PET-OMat-S (machine-learned potential) run on monoclinic LaGa [C2/c], Sn(Ga), 1 of 14 replaced finished: substitutional energy = -0.5 eV
r2SCAN run on stannite Cu2ZnGeSe4 [I-42m], Pt(Cu), 1 of 8 replaced finished: substitutional energy = 1.4 eV
PET-OMat-S (machine-learned potential) run on L12 Ni3Si, As(Ni), 1 of 24 replaced finished: substitutional energy = 1.4 eV
r2SCAN run on orthorhombic Mg8Ag2In [Imm2], Cd(In), 1 of 4 replaced finished: substitutional energy = 0.1 eV
r²SCAN-L run on rhombohedral In3GaO6 [R-3], Mg(Ga) (site 1 of 2), 1 of 4 replaced (remark: doubtful: it includes the strain energy of another functional's geometry) finished: substitutional energy = 0.3 eV
r2SCAN run on monoclinic TiCu6Al6 [C2/m], Zn(Al) (site 2 of 3), 1 of 12 replaced finished: substitutional energy = 0.4 eV
PBEsol run on monoclinic SrMgAu2Ge2 [C2/m], Cu(Au), 1 of 8 replaced (remark: doubtful) finished: substitutional energy = 0.6 eV
HSE06 run on A15 Mo3Al [Pm-3n], Pd(Mo), 1 of 24 replaced finished: substitutional energy = 1.0 eV
r2SCAN run on alpha-AgGaO2, Sc(Ga), 1 of 7 replaced finished: substitutional energy = -4.0 eV
vdW-DF-cx run on HP3-SiS2, In(Si), 1 of 16 replaced (remark: doubtful: it includes the strain energy of another functional's geometry) finished: substitutional energy = 1.8 eV
SevenNet-0 (machine-learned potential) run on trigonal TiNiAl2 [P3m1], Pt(Ni), 1 of 9 replaced finished: substitutional energy = -1.2 eV
PBEsol+D3(BJ) run on triclinic Cd4Hg3SeTe6 [P1], Sb(Te) (site 3 of 6), 1 of 12 replaced finished: substitutional energy = 1.2 eV
r²SCAN+SOC run on tetragonal Nb2PdSi2 [P4/mbm], Ti(Nb), 1 of 12 replaced (remark: doubtful: it includes the strain energy of another functional's geometry) finished: substitutional energy = -0.5 eV
optB88-vdW run on monoclinic InAl2N2As [Cm], P(N) (site 1 of 4), 1 of 12 replaced (remark: doubtful: it includes the strain energy of another functional's geometry) finished: substitutional energy = 1.0 eV
TM run on 6R-TaS2, Na(Ta) (site 2 of 2), 1 of 8 replaced (remark: doubtful: it includes the strain energy of another functional's geometry) finished: substitutional energy = 3.9 eV
r²SCAN+rVV10 run on tetragonal TaPd [P4/nmm], Au(Pd), 1 of 16 replaced finished: substitutional energy = 0.5 eV
BLYP run on trigonal In3Cu2Co2Sb3 [P3m1], Ga(Co) (next to 1 Cu, 1 In and 6 Sb), 1 of 6 replaced (remark: doubtful: it includes the strain energy of another functional's geometry) finished: substitutional energy = -0.3 eV
HSE06 run on orthorhombic GaAlPAs [Pmm2], Zn(Al), 1 of 8 replaced (remark: doubtful: it includes the strain energy of another functional's geometry) finished: substitutional energy = 1.7 eV
LDA run on hexagonal Ti4InSiC2 [P-6m2], Ge(C), 1 of 8 replaced (remark: doubtful: it includes the strain energy of another functional's geometry) finished: substitutional energy = 3.8 eV
MS-B86bl run on cubic ZrIn6 [Fm-3m], Ag(In), 1 of 24 replaced (remark: doubtful: it includes the strain energy of another functional's geometry) finished: substitutional energy = -0.4 eV
BEEF-vdW run on Ru5Rh2Al7 [P2/m], Ag substituting for Ru (site 2 of 3), 1 in 10 finished: substitutional energy = 0.8 eV
MACE-MPA-0 (machine-learned potential) run on B8 MgTe, P(Mg), 1 of 24 replaced finished: substitutional energy = 2.9 eV
HSE06 run on rhombohedral RbK2Ag3Sb2 [R-3m], Au(Ag), 1 of 12 replaced (remark: doubtful: it includes the strain energy of another functional's geometry) finished: substitutional energy = -0.3 eV
MACE-MPA-0 (machine-learned potential) run on V4C2Si [Cmcm], Sb substituting for Si, 1 in 6 finished: substitutional energy = 1.5 eV
MACE-MPA-0 (machine-learned potential) run on rhombohedral Ba2PtCu [R3m], Rb(Ba) (site 1 of 2), 1 of 14 replaced finished: substitutional energy = 0.9 eV
AM05 run on Ru2RhAl3 [P4/mmm], Ag substituting for Rh, 1 in 4 (remark: doubtful: it includes the strain energy of another functional's geometry) finished: substitutional energy = 1.6 eV
SevenNet-0 (machine-learned potential) run on orthorhombic Ta5V5Ge6 [Amm2], Sn(Ge) (site 2 of 4), 1 of 12 replaced finished: substitutional energy = 1.4 eV
HSE06 run on trigonal GdIrIn [P31m], Mn(Ir) (next to 6 Gd and 3 In), 1 of 9 replaced (remark: doubtful: it includes the strain energy of another functional's geometry) finished: substitutional energy = 2.0 eV
HSE06 run on orthorhombic Ti3Ga5 [Pmmm], W(Ti) (next to 8 Ga and 4 Ti), 1 of 12 replaced finished: substitutional energy = 1.3 eV
HSE06 run on orthorhombic CaCu2O4 [Pmna], Cd(Cu), 1 of 8 replaced (remark: doubtful: two programs disagree under PBEsol) finished: substitutional energy = 0.9 eV
PBEsol run on tetragonal Sn3Te [P4/mmm], I(Te), 1 of 8 replaced finished: substitutional energy = 0.2 eV
SevenNet-0 (machine-learned potential) run on trigonal TaTi2Sn2Se10 [P3m1], P(Se) (site 9 of 10), 1 of 30 replaced (remark: doubtful: it includes the strain energy of another functional's geometry) finished: substitutional energy = 0.7 eV